Computed values

r2SCAN on HSE06 geometries predicts that the La_Zr–N_O pair in monoclinic ZrO2 (No. 14) (charge +3, spin 1/2, on the O site with 3 Zr at a mean 2.09 Å, about C1 symmetry, nucleus: Zr with 7 O at 2.02 to 2.30 Å and 1 N at 2.58 Å, 2.58 Å from the atom with the most spin) (remark: the isotropic part lacks core polarization; in a test radical the isotropic part was over 25% off the all-electron value) has an axial hyperfine parameter b of ⁹¹Zr (defined by A∥ = a + 2b) of -1.34 MHz.